{"formula": "spinel MnRh2O4", "case": "+6.75% shear strain between [001] and [110]", "xc": "PBE0", "theoretical band gap [eV]": 3.5}
{"formula": "Li4NH", "sg": "I41/a", "xc": "WC", "ΔHf [eV per atom]": -0.5}
{"formula": "LiLaSb2", "sg": "P4/nmm, tetragonal", "case": "-1.5% biaxial strain in the (001) plane", "xc": "DFT (PBEsol)", "remark": "doubtful", "average DOS within approximately ±0.2 eV of the Fermi level [states/eV per atom]": 0.166}
{"formula": "IrCoSi4", "sg": "R-3m", "xc": "DFT-LDA", "theoretical band gap [eV]": 0.0}
{"formula": "TaP (tantalum monophosphide)", "sg": "I4_1md, tetragonal", "case": "+3.38% shear strain between [100] and [001]", "xc": "r2SCAN meta-GGA", "lowest zone-centre optic mode frequency (negative when imaginary) [cm-1]": 141.0}
{"formula": "CsFeS2", "sg": "Immm, orthorhombic", "case": "+0.5% uniaxial strain along [010]", "xc": "DFT (PBE)", "remark": "doubtful: it relaxed to a cell whose proportions differ from the given one's by over 8%", "magnetic moment per atom [μB per atom]": 0.0}
{"formula": "WMoAl4", "sg": "F222", "xc": "SevenNet-l3i5 (machine-learned potential)", "lowest zone-centre optic mode frequency (negative when imaginary) [cm-1]": -64.12}
{"formula": "CdGeO3 (cadmium metagermanate)", "sg": "R-3c, rhombohedral", "case": "-2% biaxial strain in the (0001) plane", "xc": "HSE06@PBE", "theoretical band gap [eV]": 3.0}
{"formula": "MgSnTa2O8", "sg": "Amm2", "case": "+1% biaxial strain in the (010) plane, other dimensions held", "xc": "r2SCAN meta-GGA", "CBM effective mass [m0]": 1.12}
{"formula": "ScGe2SbTe5", "sg": "P3m1, trigonal", "case": "-1% biaxial strain in the (0001) plane", "xc": "rev-vdW-DF2", "out-of-plane strain ε⊥ for the (0001) orientation [%]": 0.793}
{"formula": "NbWSi4", "sg": "Amm2, orthorhombic", "xc": "r2SCAN meta-GGA", "average DOS within approximately ±0.2 eV of the Fermi level [states/eV per atom]": 0.524}
{"formula": "TaNb7N8", "sg": "P2/m", "xc": "MACE-MPA-0 (machine-learned potential)", "bulk elastic modulus [GPa]": 287}